First-principles data

compound; space group; case; theory; remark; result
ordered Hf0.5Zr0.5O2; No. 7; Fe_Hf, spin state with total moment 5 μB for defect charge -1 and 4 μB for defect charge -2; r2SCAN; such values missed their lab check; "E_rel (q = -1, from the q = -2 geometry) 0.84 eV; electron–phonon coupling strength (Huang–Rhys factor) in charge state -1, from the geometry of charge state -2 15; accepting-mode phonon energy ħΩ for charge state -1, along the -1/-2 configuration coordinate 47 meV; E_rel (q = -2, from the q = -1 geometry) 0.82 eV; electron–phonon coupling strength (Huang–Rhys factor) in charge state -2, from the geometry of charge state -1 15; accepting-mode phonon energy ħΩ for charge state -2, along the -1/-2 configuration coordinate 45 meV"
rutile stannic oxide; -; P_O, N↑ − N↓ equivalent to 0 μB at q = +7 and 1 μB at q = +6, higher-lying local minimum at q = +6; HISS; "it has rearranged away from the named sites; one charge is never the lowest (negative U); an unsure charge correction; from an extrapolated curve; such values missed their lab check"; "E_rel (q = +6, from the q = +7 geometry) 0.87 eV; electron–phonon coupling strength (Huang–Rhys factor) in charge state +6, from the geometry of charge state +7 31"
zinc blende indium(III) phosphide; -; Ag_In, spin state with total moment 2 μB for defect charge 0 and 1 μB for defect charge -1; HSE06; such values missed their lab check; "E_rel (q = 0, from the q = -1 geometry) 0.11 eV; electron–phonon coupling strength (Huang–Rhys factor) in charge state 0, from the geometry of charge state -1 7.6; accepting-mode phonon energy ħΩ for charge state 0, along the 0/-1 configuration coordinate 11 meV; E_rel (q = -1, from the q = 0 geometry) 0.12 eV; electron–phonon coupling strength (Huang–Rhys factor) in charge state -1, from the geometry of charge state 0 8.3; accepting-mode phonon energy ħΩ for charge state -1, along the 0/-1 configuration coordinate 12 meV"
monoclinic ZrO2; P21/c; N on O's site, on the O site with 3 Zr neighbours at a mean 2.09 Å, net spin 0 μB at charge +3 and 1 μB at charge +2, in a metastable form at charge +2; DD-r²SCAN; "one charge is never the lowest (negative U); the spin is unsure; a lower electronic state was found; such values missed their lab check"; "E_rel (q = +3, from the q = +2 geometry) 2.00 eV; E_rel (q = +2, from the q = +3 geometry) 3.78 eV"
α-quartz silicon dioxide; -; B_i, N↑ − N↓ equivalent to 0 μB at q = +1 and 1 μB at q = 0, higher-lying local minimum at q = +1; HSE06; "one charge is never the lowest (negative U); such values missed their lab check"; "E_rel (q = +1, from the q = 0 geometry) 1.53 eV; electron–phonon coupling strength (Huang–Rhys factor) in charge state +1, from the geometry of charge state 0 52; accepting-mode phonon energy ħΩ for charge state +1, along the +1/0 configuration coordinate 24 meV; E_rel (q = 0, from the q = +1 geometry) 1.71 eV; electron–phonon coupling strength (Huang–Rhys factor) in charge state 0, from the geometry of charge state +1 52; accepting-mode phonon energy ħΩ for charge state 0, along the +1/0 configuration coordinate 28 meV"
cubic diamond (carbon); -; Li_C, spin state with total moment 3 μB for defect charge 0 and 2 μB for defect charge -1; HISS; "the spin is unsure; a lower electronic state was found; such values missed their lab check"; "E_rel (q = 0, from the q = -1 geometry) 0.25 eV; electron–phonon coupling strength (Huang–Rhys factor) in charge state 0, from the geometry of charge state -1 3.7; accepting-mode phonon energy ħΩ for charge state 0, along the 0/-1 configuration coordinate 67 meV; E_rel (q = -1, from the q = 0 geometry) 0.32 eV; electron–phonon coupling strength (Huang–Rhys factor) in charge state -1, from the geometry of charge state 0 5.1; accepting-mode phonon energy ħΩ for charge state -1, along the 0/-1 configuration coordinate 63 meV"
cubic copper(I) oxide; No. 224; H_i, N↑ − N↓ equivalent to 0 μB at q = +1 and 1 μB at q = 0, higher-lying local minimum at q = +1; DD-r²SCAN; such values missed their lab check; "E_rel (q = +1, from the q = 0 geometry) 0.11 eV; electron–phonon coupling strength (Huang–Rhys factor) in charge state +1, from the geometry of charge state 0 5.2; accepting-mode phonon energy ħΩ for charge state +1, along the +1/0 configuration coordinate 17 meV; E_rel (q = 0, from the q = +1 geometry) 0.12 eV; electron–phonon coupling strength (Huang–Rhys factor) in charge state 0, from the geometry of charge state +1 5.5; accepting-mode phonon energy ħΩ for charge state 0, along the +1/0 configuration coordinate 17 meV"
3C-SiC; F-43m; Fe on Si's site, net spin 3 μB at charge +1 and 4 μB at charge 0; HISS; such values missed their lab check; "E_rel (q = +1, from the q = 0 geometry) 0.30 eV; electron–phonon coupling strength (Huang–Rhys factor) in charge state +1, from the geometry of charge state 0 4.6; accepting-mode phonon energy ħΩ for charge state +1, along the +1/0 configuration coordinate 57 meV; E_rel (q = 0, from the q = +1 geometry) 0.34 eV; electron–phonon coupling strength (Huang–Rhys factor) in charge state 0, from the geometry of charge state +1 4.8; accepting-mode phonon energy ħΩ for charge state 0, along the +1/0 configuration coordinate 62 meV"
o-hafnia; No. 29; C_O, at the O site with 4 Hf neighbors (average distance 2.18 Å), spin moment 0 μB in the +6 charge state and 1 μB in the +5 charge state, with the +5 charge state in a metastable structure; r2SCAN; "it has rearranged away from the named sites; one charge is never the lowest (negative U); an unsure charge correction; a lower structure may be missing; such values missed their lab check"; "E_rel (q = +6, from the q = +5 geometry) 1.17 eV; electron–phonon coupling strength (Huang–Rhys factor) in charge state +6, from the geometry of charge state +5 33; accepting-mode phonon energy ħΩ for charge state +6, along the +6/+5 configuration coordinate 29 meV; accepting-mode phonon energy ħΩ for charge state +5, along the +6/+5 configuration coordinate 28 meV; PL band width W(0 K) for hole capture by the +5 state 0.53 eV"
diamond cubic silicon; No. 227; Sn_Si-F_i associate, N↑ − N↓ equivalent to 1 μB at q = 0 and 0 μB at q = -1, higher-lying local minimum at q = 0; r2SCAN; "one charge is never the lowest (negative U); from an extrapolated curve; such values missed their lab check"; "E_rel (q = 0, from the q = -1 geometry) 0.06 eV; electron–phonon coupling strength (Huang–Rhys factor) in charge state 0, from the geometry of charge state -1 2.6"
β-silicon nitride; No. 176; Hf_Si-v_N associate, 3-fold Si-coordinated N site, mean distance 1.73 Å, total magnetic moment 1 μB for q = +2 and 0 μB for q = +1; HISS; "one charge is never the lowest (negative U); such values missed their lab check"; "E_rel (q = +2, from the q = +1 geometry) 1.46 eV; E_rel (q = +1, from the q = +2 geometry) 1.72 eV"
c-indium(III) oxide; -; Co_In, at the In site with 6 O neighbors (average distance 2.18 Å), spin moment 3 μB in the +1 charge state and 4 μB in the 0 charge state, with the +1 charge state in a metastable structure; DD-r²SCAN; such values missed their lab check; "E_rel (q = +1, from the q = 0 geometry) 0.67 eV; electron–phonon coupling strength (Huang–Rhys factor) in charge state +1, from the geometry of charge state 0 18; accepting-mode phonon energy ħΩ for charge state +1, along the +1/0 configuration coordinate 31 meV; E_rel (q = 0, from the q = +1 geometry) 1.03 eV; electron–phonon coupling strength (Huang–Rhys factor) in charge state 0, from the geometry of charge state +1 30; accepting-mode phonon energy ħΩ for charge state 0, along the +1/0 configuration coordinate 31 meV"
rutile titania; -; vanadium incorporated on the titanium sublattice, spin state with total moment 0 μB for defect charge +1 and 1 μB for defect charge 0; HISS; "depends on the cell's size; such values missed their lab check"; "E_rel (q = +1, from the q = 0 geometry) 1.24 eV; electron–phonon coupling strength (Huang–Rhys factor) in charge state +1, from the geometry of charge state 0 29; accepting-mode phonon energy ħΩ for charge state +1, along the +1/0 configuration coordinate 38 meV; E_rel (q = 0, from the q = +1 geometry) 1.53 eV; electron–phonon coupling strength (Huang–Rhys factor) in charge state 0, from the geometry of charge state +1 44; accepting-mode phonon energy ħΩ for charge state 0, along the +1/0 configuration coordinate 31 meV"
CaF2; Fm-3m; O on F's site, net spin 1 μB at charge 0 and 0 μB at charge -1; r2SCAN; such values missed their lab check; "E_rel (q = 0, from the q = -1 geometry) 1.84 eV; electron–phonon coupling strength (Huang–Rhys factor) in charge state 0, from the geometry of charge state -1 47; accepting-mode phonon energy ħΩ for charge state 0, along the 0/-1 configuration coordinate 34 meV; E_rel (q = -1, from the q = 0 geometry) 1.96 eV; electron–phonon coupling strength (Huang–Rhys factor) in charge state -1, from the geometry of charge state 0 47; accepting-mode phonon energy ħΩ for charge state -1, along the 0/-1 configuration coordinate 38 meV"
Si2N2O; Cmc21; F on O's site, net spin 1 μB at charge 0 and 0 μB at charge -1, in a metastable form at charge 0; r2SCAN; "one charge is never the lowest (negative U); it has rearranged away from the named sites; such values missed their lab check"; "E_rel (q = 0, from the q = -1 geometry) 1.81 eV; E_rel (q = -1, from the q = 0 geometry) 3.21 eV"
zinc blende gallium(III) arsenide; No. 216; Ga_As-v_As associate, N↑ − N↓ equivalent to 1 μB at q = 0 and 0 μB at q = -1, higher-lying local minimum at q = -1; HSE06; such values missed their lab check; "E_rel (q = 0, from the q = -1 geometry) 0.21 eV; electron–phonon coupling strength (Huang–Rhys factor) in charge state 0, from the geometry of charge state -1 16; accepting-mode phonon energy ħΩ for charge state 0, along the 0/-1 configuration coordinate 13 meV; E_rel (q = -1, from the q = 0 geometry) 0.22 eV; electron–phonon coupling strength (Huang–Rhys factor) in charge state -1, from the geometry of charge state 0 16; accepting-mode phonon energy ħΩ for charge state -1, along the 0/-1 configuration coordinate 13 meV"
rhombohedral LaAlO3; R-3c; Ni on Al's site, net spin 1 μB at charge 0 and 2 μB at charge -1; r2SCAN; such values missed their lab check; "E_rel (q = 0, from the q = -1 geometry) 0.97 eV; electron–phonon coupling strength (Huang–Rhys factor) in charge state 0, from the geometry of charge state -1 21; accepting-mode phonon energy ħΩ for charge state 0, along the 0/-1 configuration coordinate 39 meV; E_rel (q = -1, from the q = 0 geometry) 1.13 eV; electron–phonon coupling strength (Huang–Rhys factor) in charge state -1, from the geometry of charge state 0 24; accepting-mode phonon energy ħΩ for charge state -1, along the 0/-1 configuration coordinate 41 meV"
monoclinic IGZO; No. 10; Al_Ga-O_i associate, ordered cations, spin moment of 1 μB in the -1 charge state and 0 μB in the -2 charge state, with the -2 state in a metastable geometry; HSE06; "one charge is never the lowest (negative U); the pair isn't bound at some charges; such values missed their lab check"; "E_rel (q = -1, from the q = -2 geometry) 1.31 eV; E_rel (q = -2, from the q = -1 geometry) 1.89 eV"
wurtzite zinc(II) oxide; No. 186; Ru_Zn, N↑ − N↓ equivalent to 0 μB at q = +2 and 1 μB at q = +1, higher-lying local minimum at q = +1; HSE06; "a lower electronic state was found; from an extrapolated curve; such values missed their lab check"; "E_rel (q = +1, from the q = +2 geometry) 1.13 eV; electron–phonon coupling strength (Huang–Rhys factor) in charge state +1, from the geometry of charge state +2 31"
wurtzite GaN; P63mc; Mn on Ga's site next to interstitial H, net spin 4 μB at charge +1 and 5 μB at charge 0; DD-r²SCAN; such values missed their lab check; "E_rel (q = +1, from the q = 0 geometry) 0.67 eV; electron–phonon coupling strength (Huang–Rhys factor) in charge state +1, from the geometry of charge state 0 14; accepting-mode phonon energy ħΩ for charge state +1, along the +1/0 configuration coordinate 41 meV; E_rel (q = 0, from the q = +1 geometry) 0.76 eV; electron–phonon coupling strength (Huang–Rhys factor) in charge state 0, from the geometry of charge state +1 16; accepting-mode phonon energy ħΩ for charge state 0, along the +1/0 configuration coordinate 42 meV"
wurtzite aluminum nitride; -; vanadium incorporated on the aluminum sublattice, spin state with total moment 0 μB for defect charge +2 and 1 μB for defect charge +1; HISS; such values missed their lab check; "E_rel (q = +2, from the q = +1 geometry) 0.87 eV; electron–phonon coupling strength (Huang–Rhys factor) in charge state +2, from the geometry of charge state +1 9.6; accepting-mode phonon energy ħΩ for charge state +2, along the +2/+1 configuration coordinate 86 meV; E_rel (q = +1, from the q = +2 geometry) 0.90 eV; electron–phonon coupling strength (Huang–Rhys factor) in charge state +1, from the geometry of charge state +2 10; accepting-mode phonon energy ħΩ for charge state +1, along the +2/+1 configuration coordinate 83 meV"
cubic boron arsenide; No. 216; vanadium incorporated on the boron sublattice, N↑ − N↓ equivalent to 2 μB at q = 0 and 3 μB at q = -1, higher-lying local minimum at q = -1; HISS; such values missed their lab check; "E_rel (q = 0, from the q = -1 geometry) 0.23 eV; electron–phonon coupling strength (Huang–Rhys factor) in charge state 0, from the geometry of charge state -1 15; accepting-mode phonon energy ħΩ for charge state 0, along the 0/-1 configuration coordinate 15 meV; E_rel (q = -1, from the q = 0 geometry) 0.20 eV; electron–phonon coupling strength (Huang–Rhys factor) in charge state -1, from the geometry of charge state 0 14; accepting-mode phonon energy ħΩ for charge state -1, along the 0/-1 configuration coordinate 14 meV"
alpha-Al2O3; R-3c; Bi replacing Al, spin state with total moment 1 μB for defect charge +1 and 0 μB for defect charge 0; HSE06; such values missed their lab check; "E_rel (q = +1, from the q = 0 geometry) 1.13 eV; electron–phonon coupling strength (Huang–Rhys factor) in charge state +1, from the geometry of charge state 0 24; accepting-mode phonon energy ħΩ for charge state +1, along the +1/0 configuration coordinate 37 meV; E_rel (q = 0, from the q = +1 geometry) 1.24 eV; electron–phonon coupling strength (Huang–Rhys factor) in charge state 0, from the geometry of charge state +1 26; accepting-mode phonon energy ħΩ for charge state 0, along the +1/0 configuration coordinate 38 meV"
tetragonal hafnium orthosilicate; No. 141; Cu_Hf, spin state with total moment 3 μB for defect charge 0 and 2 μB for defect charge -1; r2SCAN; "the same atoms are lower as another defect; the spin is unsure; from an extrapolated curve; such values missed their lab check"; "E_rel (q = 0, from the q = -1 geometry) 0.56 eV; electron–phonon coupling strength (Huang–Rhys factor) in charge state 0, from the geometry of charge state -1 13"